Simulation summary

SCAN+rVV10 run on tetragonal Fe2ZnAl in I4/mmm, neutral point defect Vac_{Fe}, 36-atom host supercell, chemical potentials taken from the elemental phases (remark: doubtful: it includes the strain energy of another functional's geometry) finished: defect formation enthalpy ΔH_f = 1.51 eV
PBEsol run on tetragonal Ti12NiAl3 in P4/mmm, neutral point defect Vac_{Al} (site 2 of 2), 32-atom host supercell, chemical potentials taken from the elemental phases finished: defect formation enthalpy ΔH_f = 2.83 eV
r2SCAN+rVV10 run on hexagonal HfNb6AlC4 in P-6m2, neutral point defect Vac_{Nb} (site 3 of 3), 48-atom host supercell, chemical potentials taken from the elemental phases finished: defect formation enthalpy ΔH_f = 5.48 eV
r2SCAN+D3(BJ)-ATM run on tetragonal Zr3In in I4/mmm, neutral point defect In_{Zr} (site 1 of 2), 36-atom supercell, Zr-rich conditions (remark: doubtful: it includes the strain energy of another functional's geometry) finished: defect formation enthalpy ΔH_f = 1.06 eV